First-principles data

According to r²SCAN on r²SCAN+rVV10 geometries, a C atom (bonded to 3 H and Al; one of 2 alike) of intact adsorbed AlHMe2 on amorphous HfO2 with 6.7 OH per nm² (coverage 0.84 per nm²) (remark: one small patch, and a learned potential made the glass) has a Bader effective charge of carbon in the ground state of -0.67 e, a final-state partial charge on C from Bader analysis, including the charge of the core hole of -1.33 e, an adsorbate Bader electron gain in the core-hole state (overstates charge transfer) of 0.12 and a range (max − min) of C 1s shifts over like atoms in the initial-state approximation of 0.09 eV.
According to r²SCAN on r²SCAN+rVV10 geometries, a C atom (in C6H8Ir; bonded to H, 2 C and Ir; one of 4 alike) of the adsorbed product of the step O-H* + Ir(MeCp)(chd) → O-Ir(chd)* + MeCpH (chd = 1,3-cyclohexadiene) on hydroxylated α-cristobalite SiO2(101) (single silanols, 4.9 OH/nm²) (coverage 0.61 per nm²) (remark: the product may have lower forms) has a Bader effective charge of carbon in the ground state of -0.04 e, a final-state partial charge on C from Bader analysis, including the charge of the core hole of -1.08 e, an adsorbate Bader electron gain in the core-hole state (overstates charge transfer) of 0.16 and a range (max − min) of C 1s shifts over like atoms in the initial-state approximation of 0.07 eV.
According to r²SCAN on r²SCAN+rVV10 geometries, a C atom (in CF; bonded to F, and to O and Al of the surface) of reacted CF2 (split into CF (on Al and O) and F (on Al)) on clean a-Al2O3 slab (coverage 0.90 per nm²) (remark: one small patch, and a learned potential made the glass; other products may be lower; less sure, as electrons probably drifted into a level that the hole pulls down) has a final-state partial charge on C from Bader analysis, including the charge of the core hole of 0.59 e and an adsorbate Bader electron gain in the core-hole state (overstates charge transfer) of 1.06.
According to r²SCAN on r²SCAN+rVV10 geometries, a C atom (bonded to H, 2 C and Ru; one of 4 alike) of intact adsorbed Ru(EtCp)2 on pristine copper (100) substrate (coverage 0.99 per nm²) (remark: partly dissociated, with a bond stretched by over 18%; a charge-transfer final state, so the main line may lie higher) has a final-state partial charge on C from Bader analysis, including the charge of the core hole of -1.25 e and an adsorbate Bader electron gain in the core-hole state (overstates charge transfer) of 0.89.
At the DFT-r2SCAN level, a defect pair of a C-on-Si antisite defect and a vanadium dopant on a Si site in 4H-silicon carbide (P63mc, No. 186) (4H polytype, charge +1, on the Si site with 4 C at 1.88 to 1.89 Å and the Si site with 4 C at 1.89 to 1.90 Å) shows a Bader partial charge q on one carbon atom lying 3.3 Å from the defect center of -2.33 e, a q_Bader(Si) averaged over 4 atoms 4.0 Å from the defect center of 2.71 e and a Bader partial charge q on one silicon atom lying 4.5 Å from the defect center of 2.71 e.
At the r²SCAN on r²SCAN+rVV10 geometries level, a C atom (in CHO2; bonded to H and 2 O) of reacted HCOOH (split into CHO2 (on La) and H (on O)) on clean (0001) surface of hexagonal La2O3 (coverage 0.83 per nm²) (remark: other products may be lower) shows a Bader effective charge of carbon in the ground state of 1.68 e.
At the r²SCAN on r²SCAN+rVV10 geometries level, a C atom (in C4H10GaO3; bonded to 2 H, C and Ga; C-C 1.51 Å, C-Ga 1.98 Å) of the adsorbed product of the step O-GaEt2* + O3 → O-GaEt(CH2CH2-OOOH)* (earlier: GaEt3 binds at O-H and loses Et as C2H6) on hydroxylated (010) face of beta-Ga2O3 bearing 5.8 terminal and 5.8 bridging OH groups per square nanometer (coverage 0.73 per nm²) (remark: the product may have lower forms) shows a Bader effective charge of carbon in the ground state of -0.29 e, a final-state partial charge on C from Bader analysis, including the charge of the core hole of -1.15 e and an adsorbate Bader electron gain in the core-hole state (overstates charge transfer) of 0.16.
At the r²SCAN on r²SCAN+rVV10 geometries level, a C atom (bonded to 3 H and C; one of 2 alike) of intact adsorbed HNEt2 on pristine molybdenum (110) substrate (coverage 0.89 per nm²) shows a Bader effective charge of carbon in the ground state of 0.00 e, a final-state partial charge on C from Bader analysis, including the charge of the core hole of -1.10 e and an adsorbate Bader electron gain in the core-hole state (overstates charge transfer) of 0.38.